Compound; Space group; Method; Result
CsRb2CuCl5; I422; r2SCAN+U+rVV10; site-projected magnetic moment of Cu 0.62 μB
V12Cr; R-3m; r²SCAN; site-projected magnetic moment of Cr -0.30 μB
Li4CoMn3O8; C2/m; r2SCAN+U; site-projected magnetic moment of Co -2.55 μB
La2Ni3RhP4; P-4m2; r²SCAN; site-projected magnetic moment of Rh 0.43 μB
NiIr5Ga4; P4/mmm; r²SCAN; site-projected magnetic moment of Ni 1.05 μB
YMnRh2; Fm-3m; r²SCAN; "site-projected magnetic moment of Y -0.09 μB; site-projected magnetic moment of Mn 4.13 μB; site-projected magnetic moment of Rh 0.40 μB"
Co3Ir; Pmm2; r²SCAN; site-projected magnetic moment of Ir 0.61 μB
CaCo2; Fd-3m; r²SCAN; "site-projected magnetic moment of Ca -0.22 μB; site-projected magnetic moment of Co 1.81 μB"
K3EuGe3O8(OH)2; Pnma; r²SCAN; site-projected magnetic moment of Eu 5.91 μB
CrMnFe2; P4mm; r²SCAN; "site-projected magnetic moment of Cr -2.64 μB; site-projected magnetic moment of Mn 3.14 μB"
Fr5OsO6; C2/m; r²SCAN; site-projected magnetic moment of Os 0.40 μB
Ni2Pt3Au; P4/mmm; r²SCAN; site-projected magnetic moment of Ni 1.05 μB
Ti6Co5Pd; Immm; r²SCAN; site-projected magnetic moment of Pd 0.08 μB
Zr6OsCl15; Im-3m; r2SCAN+rVV10; site-projected magnetic moment of Zr 0.07 μB
Cs2YbCuCl6; Fm-3m; r2SCAN+rVV10; "site-projected magnetic moment of Yb 0.61 μB; site-projected magnetic moment of Cu 0.28 μB"
RbNiRhBr6; P312; r2SCAN+U+rVV10; "site-projected magnetic moment of Ni 1.64 μB; site-projected magnetic moment of Br 0.04 μB"
SrAm2Se4; I-42d; r2SCAN+rVV10; "site-projected magnetic moment of Am 6.08 μB; site-projected magnetic moment of Se -0.18 μB"
CsTl2TiI6; P1; r2SCAN+U+rVV10; site-projected magnetic moment of Ti 0.97 μB
Y2UPuO8; Pmmm; r2SCAN+U; "site-projected magnetic moment of U 0.04 μB; site-projected magnetic moment of Pu 3.62 μB"
La5Ni2Au; I4/mcm; r²SCAN; "site-projected magnetic moment of Ni 0.09 μB; site-projected magnetic moment of Au 0.03 μB"
Na3EuTi2Nb2O12; P1; r²SCAN; site-projected magnetic moment of Eu 5.98 μB
GaVF4; C2/c; r2SCAN+U; site-projected magnetic moment of V 1.55 μB
KLiOsBr6; P-31c; r2SCAN+rVV10; "site-projected magnetic moment of Os 1.26 μB; site-projected magnetic moment of Br 0.05 μB"
RhTiRuSe4; Cm; r²SCAN; "site-projected magnetic moment of Rh 0.06 μB; site-projected magnetic moment of Ti 0.19 μB; site-projected magnetic moment of Ru 0.07 μB"
K2CdNpO6; Fm-3m; r²SCAN; "site-projected magnetic moment of Cd 0.05 μB; site-projected magnetic moment of Np 0.08 μB; site-projected magnetic moment of O 0.13 μB"
Rb3EuF7; Cm; r²SCAN; site-projected magnetic moment of Eu 5.47 μB
Mg4Co; Ibam; r²SCAN; site-projected magnetic moment of Co 1.55 μB
Y12Co6Pb; Im-3; r²SCAN; "site-projected magnetic moment of Y -0.13 μB; site-projected magnetic moment of Co 0.96 μB"
Mn2CrGe; Fm-3m; r²SCAN; "site-projected magnetic moment of Mn 3.74 μB; site-projected magnetic moment of Cr -3.35 μB"
FeCo5Al4; P4/mmm; r²SCAN; site-projected magnetic moment of Fe 3.04 μB
AgGa3(BO3)4; R32; r²SCAN; site-projected magnetic moment of Ag 0.52 μB
Ce4N2Se3; C2/c; r²SCAN; site-projected magnetic moment of N -0.05 μB